Calculated properties

| formula | symmetry | system | method | remark | result | experiment |
|---|---|---|---|---|---|---|
| lithium bismuthide (Li3Bi) | P63/mmc | neutral Bi vacancy (VBi), 24-atom simulation cell | DFT-PBEsol | doubtful: the moment doesn't fit the electron count, so bands are partly filled on this k-mesh | net μ_spin per cell 0.778 μ_B; largest single-site spin moment (m_max) 0.010 μ_B | - |
| GeSi2C2Sn | P3m1 | neutral C vacancy (next to 1 Si), 24-atom cell, from the pure elements | DFT-PBE | - | defect formation enthalpy ΔH_f 0.7 eV | - |
| Hf2Ti3N5 | Immm | - | DFT (LDA) | - | near-Fermi-level density of states (DOS, window half-width ≈ 0.4 eV) 0.368 states/eV per atom | - |
| CeNi2GaAs | I4mm | (100) slab, 8.1 Å thick | DFT-PBEsol | doubtful | near-Fermi-level density of states (DOS, window half-width ≈ 0.2 eV) 1.736 states/eV per atom | - |
| WZrSi2 | Pmc21 | (010) slab, 14.9 Å thick | PET-OMAD-S (machine-learned potential) | - | surface energy per unit area 2.2 J m⁻² | - |
| Mg2ZnO3 | Immm | - | DFT-PBEsol | - | lattice constant a 2.996 angstrom; lattice parameter b 4.229 angstrom; length of lattice vector c 8.969 angstrom | - |
| SiGe | R-3m | (10-10) slab, 6.9 Å thick hydrogen-passivated film | HSE06@PBE | - | calculated minimum vertical band gap 2.190 eV | - |
| diamond cubic silicon | - | substitutional P atom (PSi), dopant: P, 3.12% | WC | - | calculated maximum gap around the Fermi energy 0.472 eV; calculated energy gap between occupied and unoccupied states 0.000 eV | undoped Si (diamond structure, Fd-3m): band gap = 1.11 eV |